{"compound": "I2 Os1 Th2", "space_group": "R3̄m", "method": "r2SCAN+rVV10", "mean interband ε″ (800–2500 nm)": 12}
{"compound": "FeNiRh", "space_group": "I4mm", "method": "r2SCAN", "mean interband ε″ (800–2500 nm)": 37}
{"compound": "Zr4RhZn", "space_group": "P4/mmm", "method": "r2SCAN", "mean interband ε″ (800–2500 nm)": 38}
{"compound": "Ga3 Hf3 Nb2", "space_group": "P6₃/mcm", "method": "r2SCAN", "mean interband ε″ (800–2500 nm)": 31}